Computed values

Q: What does mBEEF give for the GaMgRu(100) surface (space group Amm2, No. 38) (14.7 Å thin film)?
A: The mean density of states in a window of roughly ±0.2 eV centred on E<sub>F</sub> is 0.398 states/eV per atom.

Task: estimate the MACE-MPA-0 (machine-learned potential) result for a neutral O vacancy defect (VO) in C<sub>2</sub>MgO<sub>6</sub>Sn (space group R-3, No. 148) (supercell size: 40 atoms, reference: pure elements).
Answer: ΔE<sub>f</sub> 4.78 eV